Calculated properties

r2SCAN+rVV10 run on LiNa2SbS4 (No. 111) finished: effective mass of electrons = 0.76 m₀
PBEsol+SOC run on AgYTeSe (No. 35) finished: effective mass of electrons = 0.30 m₀
HISS run on TlBr2I (No. 194) finished: effective mass of electrons = 0.73 m₀
PBEsol run on HgCd4SeTe4 (No. 82) finished: effective mass of electrons = 0.03 m₀
r²SCAN run on CdZn3SSe2Te (No. 1) finished: effective mass of electrons = 0.13 m₀
SCAN+rVV10 run on ZnCu2SiS2Se2 (No. 42) finished: effective mass of electrons = 0.17 m₀
WC run on Mg2Rb2PSb (No. 99) finished: effective mass of electrons = 0.17 m₀
r2SCAN+rVV10 run on Ga2CuLiSe3S (No. 1) finished: effective mass of electrons = 0.18 m₀
r²SCAN run on Al2CaS4 (No. 97) (remark: doubtful) finished: effective mass of electrons = 0.56 m₀
r2SCAN+SOC run on NaScRuH6 (F-43m) finished: effective mass of electrons = 0.84 m₀
HLE16 run on Ca2BaS3 (No. 71) finished: effective mass of electrons = 0.71 m₀
optB88-vdW run on Ti2HfSiC4 (No. 156) finished: effective mass of electrons = 0.64 m₀
PBEsol run on Ca3ZnO4 (Pm-3m) finished: effective mass of electrons = 0.20 m₀
PBEsol run on YLa3O4F4 (No. 107) (remark: doubtful) finished: effective mass of electrons = 2.67 m₀
rSCAN run on TlMgRbF4 (No. 107) finished: effective mass of electrons = 0.63 m₀
PBEsol run on Al2ZnSeTe3 (No. 1) finished: effective mass of electrons = 0.21 m₀
r2SCAN+D3(BJ) run on AsSCl (No. 156) finished: effective mass of electrons = 0.50 m₀
BEEF-vdW run on InAlTe3 (C2/m) finished: effective mass of electrons = 0.73 m₀
MS0 run on LuSr2SbO6 (No. 12) finished: effective mass of electrons = 0.39 m₀
r²SCAN run on OsNbAs (No. 216) finished: effective mass of electrons = 0.30 m₀
PBEsol run on FeZnP2O7 (No. 1) (remark: doubtful) finished: effective mass of electrons = 7.26 m₀
PBEsol run on CuLuO2 (No. 194) finished: effective mass of electrons = 0.65 m₀
HSE06 run on Cu2In2Te3S (C2) finished: effective mass of electrons = 0.10 m₀
PBEsol run on ZrLi2K2Te4 (No. 21) finished: effective mass of electrons = 0.96 m₀